Cs2Pb3Te3Cl2 (space group #139) by r2SCAN+rVV10 (remark: without LO-TO splitting) -> highest Γ-point phonon frequency 148 1/cm